Simulation summary

Calculations on Be(In) in bixbyite In2O3 (charge 0, spin 1/2, on the In site with 6 O at a mean 2.19 Å, about C1 symmetry, nucleus: In with 6 O at 2.09 to 2.21 Å, 2.18 Å from the atom with the most spin) with HSE06 hybrid DFT (remark: a lower, rearranged state exists; the isotropic part lacks core polarization) yield a principal ¹¹⁵In hyperfine coupling constant of smallest magnitude of -102 MHz, an intermediate-magnitude principal value of the ¹¹⁵In hyperfine tensor of -105 MHz and a principal ¹¹⁵In hyperfine coupling constant of largest magnitude of -114 MHz.

With HSE06 hybrid DFT, we obtain for W on In's site next to a vacancy of In in InGaZnO4 [P2/m] (Ga and Zn ordered in rows, charge -1, spin 1/2, on the In site with 6 O at a mean 2.19 Å and the In site with 6 O at a mean 2.19 Å, about C1 symmetry, nucleus: In with 6 O at 2.15 to 2.25 Å, 3.35 Å from the atom with the most spin) (remark: sensitive to the k-mesh; the isotropic part lacks core polarization) a principal ¹¹⁵In hyperfine coupling constant of smallest magnitude of 374 MHz, an intermediate-magnitude principal value of the ¹¹⁵In hyperfine tensor of 376 MHz and a principal ¹¹⁵In hyperfine coupling constant of largest magnitude of 388 MHz.